| formula | symmetry | theory | remark | net magnetization [μB per atom] | measured |
|---|---|---|---|---|---|
| Cu2 La1 O4 Rb1 | P4/mmm, no. 123 | r²SCAN | - | 0.00 | - |
| Be1 Cs2 S4 Si1 | F222, no. 22 | GGA-PBE | - | 0.00 | - |
| B4 Ta1 U1 | Cmmm, no. 65 | GGA-PBE | - | 0.00 | - |
| As7 Sb1 | Pm, no. 6 | r2SCAN+rVV10 | - | 0.00 | - |
| K2RuSbO6 | P4/mmm | r²SCAN | - | 0.00 | - |
| Al3 Ir1 | P6$_3$/mmc, no. 194 | r²SCAN | - | 0.00 | - |
| Ba2 O6 W1 Yb1 | Fm-3m, no. 225 | r²SCAN | - | 0.00 | - |
| Be2 Co1 Cu2 | I4/mmm, no. 139 | r²SCAN | - | 0.00 | - |
| BTO (BaTiO$_3$) | P2$_1$/c, no. 14 | r²SCAN | - | 0.00 | - |
| T′-phase samarium cuprate | - | r²SCAN | 4f moments left out | 0.00 | - |
| F5 Ni1 O1 V1 | P1, no. 1 | r2SCAN+U+rVV10 | - | 0.00 | - |
| YHfZr2N4 | R3m | r²SCAN | - | 0.00 | - |
| Br1 Eu3 F4 I1 | I4mm, no. 107 | r2SCAN+rVV10 | the magnetic order is undecided | 2.33 | - |
| MoReO6 | P4/nmm | r2SCAN+U | - | 0.00 | - |
| Cs2TiO3 | Cmcm | r2SCANh | - | 0.00 | - |
| As2 S3 U5 | R-3m, no. 166 | r²SCAN | the magnetic order is undecided | 0.76 | - |
| F6 Mg1 Rb2 V1 | Pmma, no. 51 | r²SCAN | - | 0.00 | - |
| Mn1 Ni1 O3 | Cmcm, no. 63 | r2SCAN+rVV10 | the magnetic order is undecided | 0.20 | Mn1 Ni1 O3 (R-3): saturation moment per atom = 0.152 μB (0 K) |
| TiMn | Pm-3m | r²SCAN | - | 0.46 | - |
| Cl6 Cu1 Mo1 Rb2 | P-3m1, no. 164 | r2SCAN+U | - | 0.00 | - |
| La1 Pt1 Sn1 | P6$_3$/mmc, no. 194 | LDA | - | 0.00 | - |
| Cs1 Rb1 Te1 | P4/nmm, no. 129 | GGA-PBE | - | 0.00 | - |
| B3 Fe1 O6 | R-3c, no. 167 | r2SCAN+U | - | 0.00 | - |
| YNiO3 | Pnma | r²SCAN | - | 0.20 | - |